DFT results

r2SCAN+rVV10//rev-vdW-DF2 gives the reaction Al(CH3CH(CH2)CH3)2(Me-amd)* → Al(CH3CH(CH2)CH3)2* + Me-amd* on Al/Ru-terminated RuAl(110) (Me-amd: N,N'-dimethylacetamidinate) (remark: the same calculation in rev-vdW-DF2 missed its lab check; the slab's lower magnetic state isn't used) an activation barrier from the adsorbed reactant of 0.63 eV and an energy of the transition state relative to the gas-phase reactant of -2.48 eV.
harmonic transition-state theory on RPBE//rev-vdW-DF2 gives the reaction AlH(CH3)2* → AlH(CH3)* + CH3* on Al/Ni-terminated NiAl(110) precovered with 3.0 (EtCp) per nm² (cell cross-section 1.64 nm^2) (remark: the saddle has no imaginary mode on a rigid slab) a log10 of the forward rate constant in s⁻¹ (200 °C) of 6.2, a log10 of the forward rate constant in s⁻¹ (300 °C) of 7.3 and a log10 of the forward rate constant in s⁻¹ (400 °C) of 8.1.
rev-vdW-DF2 gives an ordered monolayer of the amine C18H39N (R-NH2 → RNH2*, R = octadecyl) on bare Al(111) substrate (grafting density 4.15 molecules/nm², 2 per simulation cell) (remark: not checked against measurements; a thicker slab binds a little more weakly) a reaction energy per molecule (from the uncoated surface and the gas, negative if favourable) of -2.12 eV and a reaction energy per area (from the uncoated surface and the gas, negative if favourable) of -8.8 eV/nm².
HSE06 predicts that an N-decorated O vacancy near the SiO2/Si(001) interface in model 2 (distance from interface 1 into the Si: 0.8 Å) (remark: one site in one model; shallow levels aren't counted; includes a wider rearrangement of the stack; its depth differs with its charge) has a stable charge with the Fermi level at the VBM of Si of 1 e and a stable charge with the Fermi level at the CBM of Si of 0.00 e.
r2SCAN gives Li on Ru's site in amorphous Ru37Ta37N26 (mean over sites) (remark: not checked against measurements; a learned potential made the glass; only 1 site gave a value; sites were chosen for an easy hop of the host's atom) a binding energy to a neighbouring Ru vacancy (positive if they attract) of 0.39 eV.
LAK on r2SCAN geometries gives an O atom (bonded to 1 In, 2 Ga and 1 Zn; 3.58 Å from the defect) at interstitial H (charge -1; as H on metal; nearest metals Ga at 1.6 Å, In at 2.1 Å, Zn at 2.9 Å, Zn at 3.4 Å and Zn at 3.4 Å) in non-crystalline In–Ga–Zn oxide with [In]:[Ga]:[Zn] = 1:2:1 (remark: such values missed their lab check; a learned potential made the glass; usually not the lowest form at this charge; includes a lasting rearrangement of the glass) a quadrupole coupling C_Q of ¹⁷O of 3.92 MHz.
r2SCAN predicts that an O atom (bonded to 3 In and 1 Zn; 3.47 Å from the defect) at an O vacancy (charge +2; the missing O was bonded to 3 In and 1 Zn; nearest metals In at 2.0 Å, Zn at 2.2 Å, In at 2.4 Å, In at 2.5 Å and In at 3.5 Å) in a-InZnO (In:Zn = 1:1) (remark: not checked against measurements; a learned potential made the glass; without the cell's charged background, about 0.2 eV higher per unit of positive charge; with the core hole its sign may differ) has an initial-state O 1s binding-energy shift (relative to its element's mean in the defect-free film) of 0.69 eV and an initial-state O 1s binding-energy shift (relative to the same atom without the defect) of -0.13 eV.
r2SCAN ΔSCF on r2SCAN+rVV10 geometries gives a surface Al atom (bonded to 4 O, and to F of the adsorbate; 1.1 Å below the adsorbate-free surface's top heavy atom) beside reacted WF6 (split into F5W (on Al and O) and F (on Al)) on clean a-Al2O3 slab (coverage 0.90 × 10¹⁴ cm⁻²) (remark: its lab check passed, but had no case like this; one small patch, and a learned potential made the glass; its calibration, in a metal, may not carry over; other products may be lower) a core-level Al 2p3/2 binding energy (from the vacuum level of the adsorbate-free surface, calibrated to one measured line) of 80.50 eV.